Calculated properties

rev-vdW-DF2//PBE0-D3(BJ) run on gas-phase reaction CH2C(NH2)NH2 → CHCNH2 + NH3 (remark: not checked against measurements) finished: 298 K enthalpy of reaction = 169.9 kJ/mol
PBE0-D3(BJ)//ωB97X-D3(BJ) run on gas-phase oxidative addition of SiH4 to MoCl4 to form MoH(SiH3)Cl4 (remark: the same calculation in ωB97M-V missed its lab check on transition metals' reaction enthalpies; a species has a lower, rearranged form) finished: H(products) − H(reactants) at 298 K = 117.3 kJ/mol
ωB97M(2)//PBE0-D3(BJ) run on gas-phase reaction TaCl4(OEt) → TaCl4(OH) + C2H4 (remark: not checked against measurements) finished: molar enthalpy of reaction, Δ_rH_m, at 298 K = 88.5 kJ/mol
PW6B95-D3(BJ)//ωB97X-D3(BJ) run on vapor-phase conversion of NbF5 and AlH(CH3)2 into NbHF4 and Al(CH3)2F by exchange of ligands (remark: not checked against measurements) finished: H(products) − H(reactants) at 298 K = -36.8 kJ/mol
CCSD(T)//ωB97X-D3(BJ) run on the gas-phase ligand exchange CuI + SiH3N(CH3)2 → Cu(N(CH3)2) + SiH3I (remark: not checked against measurements) finished: H(products) − H(reactants) at 298 K = 154.1 kJ/mol
PBE0-D3(BJ) run on gas-phase reaction CH3CHCHCCH → CH3CCCCH + H2 (remark: not checked against measurements) finished: 298 K enthalpy of reaction = 175.6 kJ/mol, reaction entropy at 298 K and 1 bar = 113 J/(mol K)
PW6B95-D3(BJ)//ωB97X-D3(BJ) run on vapor-phase conversion of WF6 and Al(CH3)3 into W(CH3)F5 and Al(CH3)2F by exchange of ligands (remark: not checked against measurements) finished: H(products) − H(reactants) at 298 K = -31.4 kJ/mol
PW6B95-D3(BJ)//ωB97X-D3(BJ) run on the gas-phase reaction CH3CH2OH + SiH(OSiH3)3 → H2 + Si(OSiH3)3(OCH2CH3), second reactant: a molecular model of a hydride; surface modeled: silica (remark: not checked against measurements) finished: H(products) − H(reactants) at 298 K = -111.1 kJ/mol
ωB97M-V//PBE0-D3(BJ) run on gas-phase reaction SiF3CH3 → SiF2CH2 + HF (remark: not checked against measurements) finished: 298 K enthalpy of reaction = 429.8 kJ/mol
PBE0-D3(BJ) run on gas-phase reaction AlHBr2 → AlBr2 + H (remark: not checked against measurements) finished: 298 K enthalpy of reaction = 323.6 kJ/mol, reaction entropy at 298 K and 1 bar = 116 J/(mol K)
PBE0-D3(BJ) run on gas-phase reaction Ta(OMe)5 + HF → TaF(OMe)4 + MeOH (remark: not checked against measurements) finished: molar enthalpy of reaction, Δ_rH_m, at 298 K = -43.3 kJ/mol, reaction entropy at 298 K and 1 bar = 24 J/(mol K)
r2SCAN-D4//ωB97X-D3(BJ) run on gas-phase reaction MoF5 + HCl → MoClF4 + HF (remark: the same calculation in ωB97M-V missed its lab check on transition metals' reaction enthalpies) finished: H(products) − H(reactants) at 298 K = -0.3 kJ/mol